| crystal | symmetry | system | functional | remark | result |
|---|---|---|---|---|---|
| B-doped Σ9 (221)[1-10] symmetric tilt grain boundary in fcc Rh | - | interstitial site, solute coverage 4.62 atoms/nm² | LAK + Landauer transport | the same calculation in r2SCAN missed its lab check on pure metals' clean boundaries; may not be converged | specific resistance added to the clean boundary's 0.072 fΩ m²; specific resistance 0.469 fΩ m²; mean electron reflection probability 51.7 %; Landauer conductance per area 1.101 ×10¹⁵ S/m² |
| theta-copper dialuminide | No. 140 | (110) single crystal, in-plane transport perpendicular to [001], fully diffuse surface scattering (p = 0) | r2SCAN + a Boltzmann size-effect model | not checked against measurements; its bulk resistivity comes from a calculation that missed its lab check | square-wire resistivity at 295 K (5 nm wide) 25.4 μΩ cm; square-wire resistivity at 295 K (10 nm wide) 15.4 μΩ cm; square-wire resistivity at 295 K (20 nm wide) 10.3 μΩ cm |
| Os on Pt's site in free-standing monolayer 1T-PtSe2 | - | - | r2SCAN+rVV10 | a lower bound, as the guest's own compounds aren't counted; not checked against measurements | formation energy when neutral (Pt-rich, with Os from hcp Os) 1.86 eV; formation energy when neutral (Se-rich, with Os from hcp Os) 0.80 eV |
| InGaZnO4 in the amorphous phase | - | Ga atom (with a share of the trapped electrons; neighbours O at 1.85, 1.90 and 1.95 Å; nearest metal In at 2.68 Å; 1.79 Å from the defect) at an O vacancy (charge 0; the missing O was bonded to 1 In, 1 Ga and 2 Zn; nearest metals Ga at 1.8 Å, In at 2.3 Å, Zn at 2.5 Å, Zn at 2.5 Å and Zn at 3.2 Å) | HSE06 on r2SCAN geometries | such values missed their lab check; a learned potential made the glass; the sign means little, as η is near 1 | quadrupole coupling C_Q of ⁷¹Ga -23.5 MHz; field-gradient asymmetry η 0.90 |
| Si0.5Ge0.5(100)-(2×1), with one Cl on each dimer atom | - | etch step (*Ge)2SiCl2 + HCl(g) → (*Ge)SiCl3 + *GeH (HCl breaking the Si-Ge back bond; once the site has reacted with 1 Cl2), at the Si that starts bonded to Cl at 2.03, Cl at 2.09, Ge at 2.37 and Ge at 2.43 Å, whose 2.37 Å bond breaks, 1.22 nm² cell | HSE06-D3(BJ)//r2SCAN+rVV10 | r2SCAN+rVV10 missed its lab check on barriers; a lower path may exist; includes the strain of a crowded layer; one random arrangement of the alloy; other bonds change too | activation barrier (from the adsorbed state) 1.80 eV; transition-state energy (relative to the separated reactants) 1.61 eV; reverse barrier 1.48 eV; overall barrier (largest rise from any state to a later one) 1.80 eV |
| zinc(II) oxide | No. 186 | extrinsic-type stacking fault on the (0001) plane | PBEsol on r2SCAN geometries | not checked against measurements | fault energy 80.4 mJ/m² |
| B_Al–Sc_Al defect pair at the (11-20) 180° domain wall in wurtzite AlN | - | inversion boundary with armchair geometry, translated as a flat plane, one defect of charge 0 per 107 Å² of boundary, on sites (0.333, 0.667, 0) and (-0.333, 0.333, -0.5) of the nonpolar prototype cell | r2SCAN on r2SCAN+rVV10 geometries | not checked against measurements | highest overall climb for the wall to pass the defect (easier direction) 2.148 eV; highest overall climb for the wall to pass the defect (harder direction) 2.262 eV; barrier for the same area of wall without the defect 2.048 eV |
| phosphorus-doped oxide (PSG) with 1 P per 8 Si (Si32P4O74 cell) | - | reaction Si-O + HF → Si-F + H-O of one molecule with one Si-O bond, one representative site, d(Si–O) = 1.62 Å, ∠Si–O–Si = 148°, attacked Si bound to 4 O, leaving O to 2 Si | r2SCAN on r2SCAN+rVV10 geometries | the same calculation in r2SCAN+rVV10 missed its lab check on reaction energies; the glass is a bond-switching model | reaction energy (from the free gas and the empty glass, negative if favourable) 0.25 eV |
| 4H-SiC(0001), with one OH on each top Si atom | - | reaction O-H* + MoO2Cl2 → O-MoO2Cl* + HCl, 0.98 nm² cell, gas at 10 Pa | transition-state theory on r2SCAN+rVV10 | this method missed its lab check on sticking probabilities; a higher saddle may lie on the way; a lower path may exist; on the hexagonally stacked one of this polytype's two terraces | log10 of the net rate per site in s⁻¹, ignoring competing reactions (150 °C) -4.6; log10 of the net rate per site in s⁻¹, ignoring competing reactions (250 °C) -4.1; log10 of the net rate per site in s⁻¹, ignoring competing reactions (350 °C) -3.8; log10 of the net rate per site in s⁻¹, ignoring competing reactions (450 °C) -3.6 |
| silicon (100) (clean p(2×2) asymmetric-dimer starting surface, HF uptake 0.8 nm⁻²) | - | recoil ejection of H from the surface, one trajectory with 3.666 eV imparted along the outward normal to H lying 0.07 Å below the uppermost atom and held to the surface by 1 H-Si bond, 1.18 nm² surface cell at 0 K | r2SCAN molecular dynamics | - | magnetic moment within the H's atomic spheres (at 2.15 fs) 0.00 μB; magnetic moment within the H's atomic spheres (at 4.98 fs) 0.00 μB; magnetic moment within the H's atomic spheres (at 9.26 fs) 0.32 μB; magnetic moment within the H's atomic spheres (at 15.41 fs) 0.36 μB |
| H added to a threefold-coordinated Si atom (bonded to three C) near the interface of SiO2 with the polar surfaces of 4H-SiC (model 2) | - | 0.8 Å from the SiO2/4H-SiC(0001) Si-face interface (interface 1), on the 4H-SiC side | DFT (r2SCAN) | one site in one model; a lower structure may be missing; the same calculation in HSE06 missed its lab check | passivation reaction energy (negative if exothermic) exchanging atoms with H2 molecules (Fermi level at mid-gap of 4H-SiC) -1.44 eV |
| free-standing (101) slab of tetragonal (P42/nmc) ZrO2 with 5 cation layers | - | Miller indices referred to a 3.6 × 3.6 × 5.2 Å cell, 1 HCl adsorbed per 45 Å² surface cell on each side | one-shot HSE06 on r2SCAN+rVV10 orbitals and geometries | not checked against measurements | surface energy (mean of both faces, relative to the crystal and free HCl at 0 K) 0.5 J/m²; energy relative to the bulk monoclinic (P21/c) phase and free HCl at 0 K 238.1 meV per cation; energy of the crystal that it was cut from relative to the bulk monoclinic (P21/c) phase 96.6 meV per cation; energy change from the bare film (per HCl taken up, negative if favorable) -1.876 eV |
| insertion reaction Nb(CH3)3Cl2 + SiH2 → Nb(SiH2Cl)(CH3)3Cl in the gas phase | - | - | ωB97X-D3(BJ) | the bond is only partly broken in the product | reaction entropy at 298 K and 1 bar -166.5 J/(mol K); zero-point contribution to the reaction enthalpy 18.2 kJ/mol |
| Se + W system (two neutral atoms in free space) | - | lowest-energy electronic solution found, classical scattering integral over the repulsive part of the pair potential, energy as ECM | scalar-relativistic r2SCAN | not checked against measurements | momentum-transfer cross section (at 100 eV) 4.79 Å²; momentum-transfer cross section (at 300 eV) 3.07 Å²; momentum-transfer cross section (at 1000 eV) 1.73 Å²; momentum-transfer cross section (at 3000 eV) 0.967 Å² |
| gaseous BEt2Cl⁺ | - | doublet, cation of: chlorodiethylborane | ωB97X-D3(BJ) | - | Hirshfeld charge on the B atom 0.26 e; Hirshfeld charge on each ethyl ligand 0.31 e; Hirshfeld charge on the Cl atom 0.12 e; Hirshfeld spin population on the B atom 0.17; Hirshfeld spin population on each ethyl ligand 0.37; Hirshfeld spin population on the Cl atom 0.09 |
| a-In-Zn-O (cation ratio In:Zn = 1:1) | - | Zn atom (bonded to 4 O at 1.93 to 1.98 Å) (the higher in coupling of 2 such), melt-quench model no. 3, without defects | HSE06 on r2SCAN geometries | such values missed their lab check; a learned potential made the glass | quadrupole coupling C_Q of ⁶⁷Zn 29.3 MHz |
| tetragonal (P42/nmc) HfO2 with Er on 12.5% of the cation sites and compensating vacancies on 3.12% of the O sites | - | stress-free, one quasi-random Hf28Er4O62 cell | DFT (PBEsol) | the same calculation in r2SCAN+rVV10 missed its lab check; the tetragonal cell is distorted, and is tetragonal only on average | energy relative to the polar Pca21 phase -6.3 meV per formula unit |
| wurtzite Al0.75Sc0.25N with B on 8.33% of the cation sites | - | stress-free, one quasi-random Al32Sc12B4N48 cell | r2SCAN+rVV10 | this method missed its lab check | optical permittivity perpendicular to c 4.89; optical permittivity along c 5.09 |
| wurtzite-phase Al0.67Sc0.33N in which phosphorus occupies 4.17% of the anion positions | - | cell and ions relaxed to zero stress, single Al32Sc16P2N46 SQS cell | hybrid DFT (HSE06) | the same calculation in r2SCAN+rVV10 missed its lab check | electromechanical coupling kt² 14.8 % |
| the gas-phase reaction SiMe3(NHSiMe3) + NH3 → SiMe3(NH2) + SiMe3(NH2) | - | - | CCSD(T)//PBE0-D3(BJ) | not checked against measurements; the barrier from the reactants' complex may be much higher | activation enthalpy at 298 K (one step, from separated reactants) 165.7 kJ/mol |
| one Xe atom on free-standing graphene with a six-atom hole (one ring) whose 6 rim atoms are replaced by N | - | in its physisorption well | r2SCAN+rVV10 | - | distance from the sheet's mid-plane 2.42 Å; lateral distance from the defect's centre 0.00 Å; Bader charge of Xe 0.01 e; shortest distance from the guest Xe to the sheet's N 3.73 Å; largest displacement of an atom of the sheet 0.01 Å; net spin moment 0.00 μB |
| beta-silicon nitride | - | silicon self-interstitial, charge -3, spin 1/2, about C3h symmetry, nucleus: Si with 3 Si at 2.34 Å, part of the defect and with the most spin | hybrid DFT (HSE06) | - | net spin on the atom (in its Voronoi cell) 0.660 electrons; net s spin on the atom (in its PAW sphere) 0.010 electrons; net p spin on the atom (in its PAW sphere) 0.229 electrons; net d spin on the atom (in its PAW sphere) -0.002 electrons |
| TaN(001)–amorphous Al2O3–TaN(001) junction with O added at an areal density of 4.8 nm⁻² | - | O atom (bonded to 2 Al at 1.74 to 1.79 Å and 1 Ta at 2.09 Å; 1.9 Å into the amorphous Al2O3 from the electrode's outer plane) in a stack | DFT (r2SCAN) | one small model of the interface; the stack has a lower, rebuilt form | Bader charge of O (ground state) -1.61 e; gain of electrons on the atom with a core hole (in the bands within about 1 eV of the Fermi level) -0.01 |
| bare Mo(110) slab | - | C atom (in C12H11Mo; bonded to H, 2 C and Mo; one of 6 alike) of reacted Mo(C6H6)2 (split into C12H11Mo (on Mo) and H (on Mo)), at a coverage of 0.89/nm² | r2SCAN on r2SCAN+rVV10 geometries | other products may be lower | Bader charge of C (ground state) -0.18 e; Bader charge of C (with the core hole, counting its charge) -1.27 e; adsorbate's gain of Bader electrons with the core hole (which overstates the charge transfer) 0.84; range of the initial-state C 1s shifts over the like atoms (highest less lowest) 0.52 eV |